With r2SCAN, we obtain for Rb3AuSi4 (Pmmn) (at 300 K) a lattice thermal conductivity along the a axis of 0.57 W m-1 K-1, a b-axis lattice thermal conductivity of 0.44 W m-1 K-1 and a lattice thermal conductivity along the c axis of 0.88 W m-1 K-1.
Calculations on YGe3 (Cmcm) (at 300 K) with r2SCAN (remark: metallic, and in good metals electrons carry most of the heat; the lattice part leaves out scattering by electrons, so may be too high) yield a lattice heat conductivity of 2.0 W m-1 K-1, a lattice thermal conductivity without isotope scattering of 2.0 W m-1 K-1, a lattice thermal conductivity κ_L for 100 nm grains of 1.6 W m-1 K-1, a lattice thermal diffusivity α_L of 1.0 mm²/s, a C_V of 1.92 MJ/(m³ K) and an anharmonic phonon linewidth as a percentage of phonon frequency (weighted by heat capacity) of 3.6.
Calculations on BaIn2As2 (P2/m) (at 600 K) with r²SCAN+rVV10 yield a lattice thermal conductivity along the a axis of 1.3 W m-1 K-1, a b-axis lattice thermal conductivity of 1.8 W m-1 K-1 and a lattice thermal conductivity along the c axis of 1.2 W m-1 K-1.
Calculations on AlSnSbO6 (P-31c) (at T = 600 K) with r2SCAN yield a lattice heat conductivity of 11 W m-1 K-1, a lattice thermal conductivity without isotope scattering of 11 W m-1 K-1, a lattice thermal conductivity κ_L for 100 nm grains of 7.2 W m-1 K-1, a lattice thermal diffusivity α_L of 3.0 mm²/s, a C_V of 3.51 MJ/(m³ K) and an anharmonic phonon linewidth as a percentage of phonon frequency (weighted by heat capacity) of 1.6.
With r2SCAN, we obtain for chernovite-(Y) (YAsO4) (at T = 300 K) a lattice thermal conductivity along the a axis of 11 W m-1 K-1, a b-axis lattice thermal conductivity of 11 W m-1 K-1 and a lattice thermal conductivity along the c axis of 18 W m-1 K-1.
With r²SCAN+U, we obtain for V2MoSiO6 (P1) (at T = 300 K) a lattice heat conductivity of 13 W m-1 K-1, a lattice thermal conductivity without isotope scattering of 13 W m-1 K-1, a lattice thermal conductivity κ_L for 100 nm grains of 7.6 W m-1 K-1, a lattice thermal diffusivity α_L of 4.5 mm²/s, a C_V of 2.93 MJ/(m³ K) and an anharmonic phonon linewidth as a percentage of phonon frequency (weighted by heat capacity) of 1.4.
With r2SCAN, we obtain for CuAlF6 (R-3) (at 600 K) a lattice heat conductivity of 7.5 W m-1 K-1, a lattice thermal conductivity without isotope scattering of 7.5 W m-1 K-1, a lattice thermal conductivity κ_L for 100 nm grains of 6.1 W m-1 K-1, a lattice thermal diffusivity α_L of 2.1 mm²/s, a C_V of 3.64 MJ/(m³ K) and an anharmonic phonon linewidth as a percentage of phonon frequency (weighted by heat capacity) of 3.0.
Calculations on WTe2 (P-6m2) (at T = 300 K) with r²SCAN+rVV10 yield a lattice heat conductivity of 20 W m-1 K-1, a lattice thermal conductivity without isotope scattering of 20 W m-1 K-1, a lattice thermal conductivity κ_L for 100 nm grains of 8.3 W m-1 K-1, a lattice thermal diffusivity α_L of 13 mm²/s, a C_V of 1.51 MJ/(m³ K) and an anharmonic phonon linewidth as a percentage of phonon frequency (weighted by heat capacity) of 0.36.